{"formula": "PbSnTi2O6", "sg": "P4/mmm", "xc": "DFT-PBEsol", "remark": "without LO-TO splitting", "ω_max(Γ) [cm⁻¹]": 772}
{"formula": "Ag2Cu3NiSn2", "sg": "R3m", "xc": "MACE-MPA-0 (machine-learned potential)", "remark": "without LO-TO splitting", "ω_max(Γ) [cm⁻¹]": 181}